With r2SCAN+rVV10, we obtain for the band of the bend of CH bonded to two C and Hf (mixed with the C-C stretch of CH bonded to two C and Hf; the highest in wavenumber of 6 such; 4 modes per cell) at the reacting site after the step O-H* + HfCp2Cl2 → O-Hf(C5H5)2Cl* + HCl on α-cristobalite SiO2(101) with 4.9 single silanols per nm² (1.6 nm² cell) (remark: not checked against measurements; the product may have lower forms) an infrared intensity per cell for polarization perpendicular to the surface of 3.4 km/mol.